Computed values

rhombohedral MoB2, point defect N_{B} (site 2 of 2), 1 in every 16 substituted by HSE06 -> density of states within about 0.4 eV of the Fermi level 0.281 states/eV per atom
hexagonal Ti6Ga2As (#189), point defect Li_{Ga}, Li doping level: 16.7% by revTPSS -> density of states within about 0.4 eV of the Fermi level 0.984 states/eV per atom
tetragonal TaRu2Rh (#123), point defect Rh_{Ta}^×, 32-atom supercell by rev-vdW-DF2 -> density of states within about 0.4 eV of the Fermi level 0.965 states/eV per atom
orthorhombic Cs2TaBr3ClI2 (#42) by HSE12s (remark: doubtful: a missing or small moment may come from starting with too little spin, or none) -> density of states within about 0.4 eV of the Fermi level 0.338 states/eV per atom